Within HSE12s, As substituting for O in infinite-layer SrCuO2 (P4/mmm) (1 in 16) is found to have an electronic DOS in a window of about ±0.4 eV centered on the Fermi energy of 0.141 states/eV per atom.
Ca2ScPt7P3 (I-4m2, No. 119) was studied in hybrid DFT (HSE06), where its electronic DOS in a window of about ±0.4 eV centered on the Fermi energy equals 0.250 states/eV per atom.